{"formula": "α-cristobalite SiO2(101) with 4.9 single silanols per nm²", "case": "O atom (in ClH3MoO3; bonded to H and Mo; accepting an H bond from O; one of 2 alike) of the adsorbed product of the step O-MoCl2(OH)2* + H2O → O-MoCl(OH)3* + HCl (earlier: MoCl5 binds at O-H and loses Cl as HCl, then H2O replaces the grafted group's Cl with OH, releasing HCl (twice)), coverage 0.61 per nm²", "xc": "r2SCAN on r2SCAN+rVV10 geometries", "remark": "the product may have lower forms", "initial-state Bader charge of O (no core hole) [e]": -1.18, "QTAIM charge of O in the presence of the core hole, including the hole's charge [e]": -0.76, "core-hole-induced increase in the adsorbate's Bader electron count (overestimates CT)": 0.18, "max–min spread in initial-state O 1s chemical shifts among like atoms [eV]": 0.18}
{"formula": "monoclinic hafnium(IV) oxide", "sg": "P2_1/c", "case": "native O interstitial, charge 0, on the O site with 3 Hf at 2.04 to 2.14 Å", "xc": "DFT (r2SCAN)", "O Bader charge averaged over 2 atoms of the type with the lower signed value among 2 types 2.6 Å from the defect center [e]": -1.35, "Bader charge of one O atom 2.6 Å from the defect center (higher value of the 2 types at that distance) [e]": -1.29, "net Bader charge of one oxygen atom located 2.7 Å from the centre of the defect [e]": -1.29, "net Bader charge of one oxygen atom located 2.8 Å from the centre of the defect [e]": -1.35, "net Bader charge of one oxygen atom located 2.9 Å from the centre of the defect [e]": -1.35, "net Bader charge of one oxygen atom located 3.1 Å from the centre of the defect [e]": -1.36}
{"formula": "(0001)-oriented α-Al2O3 with its surface hydroxylated to 15.3 bridging OH per nm²", "case": "surface O atom (bonded to H and 2 Al, and to O of the adsorbate; donating 2 H bonds to O; level with the adsorbate-free surface's top heavy atom) beside adsorbed atomic O, coverage 0.73 per nm²", "xc": "r2SCAN on r2SCAN+rVV10 geometries", "initial-state Bader charge of O (no core hole) [e]": -1.01, "QTAIM charge of O in the presence of the core hole, including the hole's charge [e]": -0.84}